Calculated properties

Calculations on Co$_2$Al$_3$ [I4/mmm] (at p = 3 GPa) with PBEsol+DMFT yield a largest screened d-shell local moment in the paramagnetic phase of 0.293 Bohr magnetons, a maximum instantaneous local moment of a d shell of 1.327 Bohr magnetons and a quasiparticle mass enhancement factor m*/m$_b$ of 1.599.
With PBEsol+DMFT, we obtain for TiAlB$_4$ [P6/mmm] ((11-20) in-plane biaxial strain of +3%) a largest screened d-shell local moment in the paramagnetic phase of 0.082 Bohr magnetons, a maximum instantaneous local moment of a d shell of 1.555 Bohr magnetons and a quasiparticle mass enhancement factor m*/m$_b$ of 1.072.
Calculations on TaW2Mo5 [P4/mmm] with PBEsol+DMFT yield a largest screened d-shell local moment in the paramagnetic phase of 0.072 Bohr magnetons, a maximum instantaneous local moment of a d shell of 1.754 Bohr magnetons and a quasiparticle mass enhancement factor m*/m$_b$ of 1.071.
With PBEsol+DMFT, we obtain for HfCoSi [Pnma] (shear strain of +5.4% between the [001] and [100] directions) a largest screened d-shell local moment in the paramagnetic phase of 0.166 Bohr magnetons, a maximum instantaneous local moment of a d shell of 1.404 Bohr magnetons and a quasiparticle mass enhancement factor m*/m$_b$ of 1.209.
Calculations on RuAg$_2$CuO$_4$ [P2/m] with PBEsol+DMFT yield a largest screened d-shell local moment in the paramagnetic phase of 1.596 Bohr magnetons and a maximum instantaneous local moment of a d shell of 2.006 Bohr magnetons.
Calculations on ordered Zr$_{0.5}$Ti$_{0.5}$SeTe [P3m1] (at p = 3 GPa) with PBEsol+DMFT yield a largest screened d-shell local moment in the paramagnetic phase of 0.078 Bohr magnetons, a maximum instantaneous local moment of a d shell of 1.511 Bohr magnetons and a quasiparticle mass enhancement factor m*/m$_b$ of 1.083.
With PBEsol+DMFT, we obtain for BaRu$_2$GeP [I4mm] a largest screened d-shell local moment in the paramagnetic phase of 0.093 Bohr magnetons, a maximum instantaneous local moment of a d shell of 1.439 Bohr magnetons and a quasiparticle mass enhancement factor m*/m$_b$ of 1.114.
Calculations on NbHf$_2$Te$_3$SSe$_2$ [Cm] with PBEsol+DMFT yield a largest screened d-shell local moment in the paramagnetic phase of 0.329 Bohr magnetons, a maximum instantaneous local moment of a d shell of 1.743 Bohr magnetons and a quasiparticle mass enhancement factor m*/m$_b$ of 1.158.
Calculations on CrCo$_2$Ni$_9$ [P4/mmm] with PBEsol+DMFT yield a largest screened d-shell local moment in the paramagnetic phase of 1.856 Bohr magnetons, a maximum instantaneous local moment of a d shell of 2.702 Bohr magnetons and a quasiparticle mass enhancement factor m*/m$_b$ of 3.033.
Calculations on Ru$_2$NiAl$_3$ [P4/mmm] (in the unit cell of Fe$_2$NiAl$_3$) with PBEsol+DMFT yield a largest screened d-shell local moment in the paramagnetic phase of 0.080 Bohr magnetons, a maximum instantaneous local moment of a d shell of 1.328 Bohr magnetons and a quasiparticle mass enhancement factor m*/m$_b$ of 1.135.
Calculations on ordered Mn$_2$CoSn$_{0.5}$Si$_{0.5}$ [P-4m2] with PBEsol+DMFT yield a largest screened d-shell local moment in the paramagnetic phase of 3.080 Bohr magnetons and a maximum instantaneous local moment of a d shell of 3.331 Bohr magnetons.
Calculations on ordered SrNiGe$_{0.5}$Si$_{0.5}$ [P4mm] with PBEsol+DMFT yield a largest screened d-shell local moment in the paramagnetic phase of 0.061 Bohr magnetons, a maximum instantaneous local moment of a d shell of 0.981 Bohr magnetons and a quasiparticle mass enhancement factor m*/m$_b$ of 1.131.
Calculations on CoNi$_2$Ga [P4/mmm] ((001) in-plane biaxial strain of -1%) with PBEsol+DMFT yield a largest screened d-shell local moment in the paramagnetic phase of 1.066 Bohr magnetons, a maximum instantaneous local moment of a d shell of 1.631 Bohr magnetons and a quasiparticle mass enhancement factor m*/m$_b$ of 2.685.
Calculations on HfW$_2$CrN$_2$ [P4mm] with PBEsol+DMFT yield a largest screened d-shell local moment in the paramagnetic phase of 0.073 Bohr magnetons, a maximum instantaneous local moment of a d shell of 1.807 Bohr magnetons and a quasiparticle mass enhancement factor m*/m$_b$ of 1.037.
With PBEsol+DMFT, we obtain for Co$_3$CuAl$_3$ [R3m] a largest screened d-shell local moment in the paramagnetic phase of 1.049 Bohr magnetons, a maximum instantaneous local moment of a d shell of 1.679 Bohr magnetons and a quasiparticle mass enhancement factor m*/m$_b$ of 2.327.
Calculations on Mg$_3$CoO$_4$ [Cmmm] with PBEsol+DMFT yield a largest screened d-shell local moment in the paramagnetic phase of 2.875 Bohr magnetons and a maximum instantaneous local moment of a d shell of 2.897 Bohr magnetons.